First-principles data

1. amorphous multicomponent oxide with In, Ga and Zn cations in a mole ratio of 10:1:1, In atom (bonded to 6 O at 2.11 to 2.34 Å), melt-quench model no. 7, without defects: r2SCAN (remark: such values missed their lab check, which had only other elements; a learned potential made the glass) quadrupole coupling C_Q of ¹¹⁵In 228 MHz, field-gradient asymmetry η 0.70
2. amorphous In-Ga-Zn oxide (In:Ga:Zn = 4:1:1), In atom (with a share of the trapped electrons; neighbours O at 2.08, 2.13, 2.27 and 2.44 Å; nearest metal In at 2.90 Å; 1.73 Å from the defect) at an O vacancy (charge 0; the missing O was bonded to 3 In; nearest metals In at 1.7 Å, In at 2.1 Å, In at 2.5 Å, In at 3.1 Å and In at 3.1 Å): HSE06 on r2SCAN geometries (remark: such values missed their lab check, which had only other elements; a learned potential made the glass; it may ionize in a larger cell) quadrupole coupling C_Q of ¹¹⁵In 233 MHz, field-gradient asymmetry η 0.29
3. amorphous indium-gallium oxide (2:1 In:Ga), In atom (bonded to 6 O; 2.93 Å from the defect) at interstitial H (charge -1; as a hydroxyl; nearest metals Ga at 2.5 Å, In at 2.5 Å, In at 2.9 Å, In at 2.9 Å and Ga at 2.9 Å): r2SCAN (remark: such values missed their lab check, which had only other elements; a learned potential made the glass; metals trap two of the electrons, and in HSE06 such forms are almost never as stable as charge +1; includes a lasting rearrangement of the glass) quadrupole coupling C_Q of ¹¹⁵In 263 MHz, field-gradient asymmetry η 0.67
4. amorphous multicomponent oxide with In, Ga and Zn cations in a mole ratio of 2:1:1, In atom (bonded to 5 O at 2.10 to 2.18 Å), melt-quench model no. 8, without defects: r2SCAN (remark: such values missed their lab check, which had only other elements; a learned potential made the glass) quadrupole coupling C_Q of ¹¹⁵In 223 MHz, field-gradient asymmetry η 0.71
5. amorphous multicomponent oxide with In, Ga and Zn cations in a mole ratio of 3:2:1, In atom (neighbours O at 2.11, 2.16, 2.17, 2.23, 2.39 and 2.41 Å; nearest metal Ga at 3.06 Å; 3.08 Å from the defect) at interstitial H (charge +1; as a hydroxyl; nearest metals Ga at 2.5 Å, In at 2.6 Å, In at 2.8 Å, In at 3.1 Å and In at 3.3 Å): r2SCAN (remark: such values missed their lab check, which had only other elements; a learned potential made the glass) quadrupole coupling C_Q of ¹¹⁵In 299 MHz, field-gradient asymmetry η 0.54
6. amorphous In-Ga-Zn oxide (In:Ga:Zn = 3:1:1), In atom (bonded to 4 O; 3.47 Å from the defect) at interstitial H (charge +1; as a hydroxyl; nearest metals In at 2.4 Å, Zn at 2.5 Å, Zn at 2.6 Å, In at 2.6 Å and In at 2.6 Å): r2SCAN (remark: such values missed their lab check, which had only other elements; a learned potential made the glass) quadrupole coupling C_Q of ¹¹⁵In -130 MHz, field-gradient asymmetry η 0.41
7. amorphous In-Ga-Zn oxide (In:Ga:Zn = 1:1:2), In atom (with a share of the trapped electrons; neighbours O at 2.16, 2.18, 2.19 and 2.38 Å; nearest metal In at 2.86 Å; 2.07 Å from the defect) at an O vacancy with one H 3.1 Å away (charge -1; as H on metal; the missing O was bonded to 1 In, 1 Ga and 2 Zn; the metals nearest to the vacant site are In at 1.7 Å, In at 2.1 Å, Zn at 2.2 Å, Ga at 2.7 Å and Zn at 3.2 Å): HSE06 on r2SCAN geometries (remark: such values missed their lab check, which had only other elements; a learned potential made the glass; metals trap two of the electrons, and in HSE06 such forms are almost never as stable as charge +1; includes a lasting rearrangement of the glass) quadrupole coupling C_Q of ¹¹⁵In -268 MHz, field-gradient asymmetry η 0.72
8. amorphous In-Ga-Zn oxide (In:Ga:Zn = 2:3:1), In atom (bonded to 6 O; 2.96 Å from the defect) at an O vacancy (charge +2; the missing O was bonded to 1 In and 2 Ga; nearest metals Ga at 1.9 Å, Ga at 2.3 Å, In at 2.5 Å, In at 3.0 Å and Ga at 3.2 Å): r2SCAN (remark: such values missed their lab check, which had only other elements; a learned potential made the glass) quadrupole coupling C_Q of ¹¹⁵In -188 MHz, field-gradient asymmetry η 0.85
9. amorphous In-Zn oxide (In:Zn = 1:2), In atom (bonded to 5 O; 3.94 Å from the defect) at an O vacancy (charge +2; the missing O was bonded to 2 In and 2 Zn; nearest metals Zn at 2.1 Å, Zn at 2.3 Å, In at 2.4 Å, In at 2.4 Å and Zn at 2.8 Å): HSE06 on r2SCAN geometries (remark: such values missed their lab check, which had only other elements; a learned potential made the glass; includes a lasting rearrangement of the glass) quadrupole coupling C_Q of ¹¹⁵In 174 MHz
10. amorphous In-Zn oxide (In:Zn = 5:1), In atom (bonded to 5 O; 3.80 Å from the defect) at interstitial H (charge -1; as H on metal; nearest metals Zn at 1.8 Å, In at 2.0 Å, In at 3.3 Å, In at 3.3 Å and In at 3.4 Å): r2SCAN (remark: such values missed their lab check, which had only other elements; a learned potential made the glass; usually not the lowest form at this charge) quadrupole coupling C_Q of ¹¹⁵In -167 MHz, field-gradient asymmetry η 0.88
11. amorphous indium-zinc oxide (2:1 In:Zn), In atom (bonded to 6 O; 3.94 Å from the defect) at an O vacancy (charge +2; the missing O was bonded to 2 In and 1 Zn; nearest metals Zn at 1.5 Å, In at 2.1 Å, Zn at 2.7 Å, In at 2.9 Å and Zn at 3.1 Å): LAK on r2SCAN geometries (remark: such values missed their lab check, which had only other elements; a learned potential made the glass) quadrupole coupling C_Q of ¹¹⁵In 335 MHz
12. amorphous multicomponent oxide with In, Ga and Zn cations in a mole ratio of 2:1:2, In atom (bonded to 6 O at 2.04 to 2.30 Å), melt-quench model no. 5, without defects: r2SCAN (remark: such values missed their lab check, which had only other elements; a learned potential made the glass) quadrupole coupling C_Q of ¹¹⁵In -145 MHz, field-gradient asymmetry η 0.84